Calculated properties

At the PBEsol+DMFT level, NiSe₂ (P3̄m1, No. 164) shows a highest long-lived on-site d-electron moment in the paramagnetic (PM) phase of 0.072 Bohr magnetons, a max. instantaneous d moment of 1.005 Bohr magnetons and a quasi-particle mass in units of the bare band mass of 1.131.
At the DFT (PBEsol) level, WNbSi₂ (P4mm, No. 99) shows a volume per atom of 14.6 A^3/atom.
According to SevenNet-l3i5 (machine-learned potential), SrLaAg₂Sb₂ (P3̄m1, No. 164) (remark: without LO-TO splitting) has a top zone-centre optical mode of 140 cm⁻¹.
According to DFT (r2SCAN), Ni₂Cu₂Al (I4/mmm, No. 139) has a volume per atom of 11.3 A^3/atom.
According to v2-sregTM, ScIrAg6 (Fm-3m) (on the lattice of ScIrRh6) (remark: doubtful) has a DOS within ~0.2 eV of EF of 0.497 states/eV per atom.
At the AM05 level, Ba₂CuAgCd₂S₅ (Cm, No. 8) shows a harmonic average of the effective mass of holes over crystal directions of 0.678 m_0.
According to LAK, PbSn₄S₅ (R3̄m, No. 166) (remark: doubtful: it includes the strain energy of another functional's geometry) has a formation energy from the elements of -0.42 eV atom⁻¹.
At the DFT (PBEsol) level, WGe₂ (I4/mmm, No. 139) (+0.75% strain applied along the [100] axis) shows a frequency of the lowest Γ-point optical mode (negative values denote imaginary frequencies) of 168.6 cm⁻¹.
At the DFT (r2SCAN) level, Ba₂Y₂O₅ (C2/m, No. 12) shows a volume per atom of 17.4 A^3/atom.
At the DFT (PBEsol) level, BaCaZnBi₂ (Cmc2₁, No. 36) (+0.5% isotropic strain within the (001) plane) (remark: without LO-TO splitting) shows a top zone-centre optical mode of 215 cm⁻¹.
According to HSE12s, In₃Al₄P₄As₃ (R3m, No. 160) has a theoretical electronic band gap of 1.29 eV.
At the DFT (r2SCAN) level, InBN₂ (P4̄m2, No. 115) (at 4.5 GPa) shows a volumetric change of -1.950 %.
At the HISS level, beta-Ag₂CdI₄ (I4̄2m, No. 121) (+1.2% isotropic strain within the (100) plane) shows a theoretical electronic band gap of 3.37 eV.
At the optPBE-vdW level, HfSn₂S₆ (R3̄, No. 148) shows a frequency of the lowest Γ-point optical mode (negative values denote imaginary frequencies) of 17.01 cm⁻¹.
According to DFT (r2SCAN), Cd₄Pb₂Se₅Te (P3m1, No. 156) (at 0.5 GPa) has a volume per atom of 32.7 A^3/atom.
According to PBEsol+D3(BJ), Sr₃Lu₄O₉ (R3, No. 146) has a formation energy from the elements of -3.50 eV atom⁻¹.
According to DFT-LDA, LaPd₄Zn₂ (I4/mmm, No. 139) has a theoretical electronic band gap of 0.00 eV.
At the DFT (PBEsol) level, GaAlBP₃ (C222₁, No. 20) shows a frequency of the lowest Γ-point optical mode (negative values denote imaginary frequencies) of 114.5 cm⁻¹, an average high-frequency dielectric constant of 10.69, a Tr(κL)/3 at 300 K of 39.29 W/mK, a κl,avg (300 K, no isotope scattering) of 40.67 W/mK and a zero-frequency electronic refractive index (directional average) of 3.269.
At the HSE06+D3(BJ) level, SeO2 (Aea2) shows a formation energy from the elements of -0.46 eV atom⁻¹. In experiments on SeO2 (P42/mbc), the formation enthalpy is -226 kJ/mol.
According to DFT (PBEsol), MnCo2Ge (Fm-3m) (-4.5% biaxial strain in the (001) plane) has a net magnetic moment μ of 1.18 μB/atom. As measured, unstrained MnCo2Ge (Fm-3m) has a saturation moment per atom of 1.28 μB.
At the DFT-LDA level, AgAlGeS₄ (I4̄, No. 82) shows a formation energy from the elements of -0.69 eV atom⁻¹.
At the DFT (r2SCAN) level, Mg₃Ga₂O₆ (R3m, No. 160) shows an a-axis length of 3.216 Å, a c-axis length of 40.67 Å, a ρ of 4.218 g/cm^3, a mean nearest-neighbour distance of 1.950 Å, a d_min(Mg–first shell) of 1.945 Å and a distance from magnesium to the furthest atom in its first coordination sphere of 1.973 Å.
At the TPSS level, zinc blende GaN (F4̄3m, No. 216) shows a theoretical electronic band gap of 1.56 eV. In experiments on it, the band gap is 3.23 eV (zincblende, direct, modulated photoreflectance).
At the hybrid DFT (HSE06) level, MgAl₂Si₂ (P3̄m1, No. 164) shows a DOS within ~0.2 eV of EF of 0.082 states/eV per atom.
According to PET-OMat-S (machine-learned potential), InAl₃P₂Sb₂ (R3m, No. 160) (+1% isotropic strain within the (0001) plane) has an E(ε) − E(0) of 2.045 meV atom⁻¹ and an average in-plane stress (σxx + σyy)/2 (tensile > 0) of 1.196 GPa.
According to MACE-MPA-0 (machine-learned potential), Ca₃AuAl₃Si₂ (P6̄2m, No. 189) has a frequency of the lowest Γ-point optical mode (negative values denote imaginary frequencies) of 86.54 cm⁻¹.
According to DFT (r2SCAN), YNi₂P₂ (P3̄m1, No. 164) (with the lattice vectors of ScNi₂P₂) has a mean nearest-neighbour distance of 2.256 Å and an avg. NN distance at the Y site (6 neighbors) of 2.717 Å.
At the r2SCANh level, Li₂MgGeTe₄ (I4̄, No. 82) shows a theoretical electronic band gap of 1.95 eV.
According to DFT (r2SCAN), BaMgTeSe (Pm, No. 6) has a harmonic average of the effective mass of holes over crystal directions of 0.402 m_0, a Γ-point frequency of the computational cell's topmost phonon branch of 243.6 cm⁻¹ and an alloy formation enthalpy from the R3m parent compounds BaMgTe₂ and BaMgSe₂ of 25.36 meV atom⁻¹.
At the rVV10 level, 3R-Ta₂CS₂ (remark: without LO-TO splitting) shows a top zone-centre optical mode of 573 cm⁻¹.
At the DFT (PBEsol) level, LiCaBi (P6₃mc, No. 186) shows a theoretical direct gap Eg,dir of 0.929 eV.
At the DFT (r2SCAN) level, Li2AuSi (F-43m) (on the lattice of Li2AuGe) shows an intrinsic resistivity at 300 K of 15.1 micro-ohm cm.